Calculated properties

Formula; Space group; System; Theory; Lower Cl vibrational frequency ħω normal to the jump path in a rigid host lattice [meV]; Higher Cl vibrational frequency ħω normal to the jump path in a rigid host lattice [meV]
PtAl₂; Fm-3m; Clᵢ diffusion, Cl on a Pt site with the Pt atom pushed out at rest, highest saddle for 3D diffusion, Cl coordinated by 2 Al and 2 Pt, host Al displaced from lattice sites; r2SCAN meta-GGA; 20; 38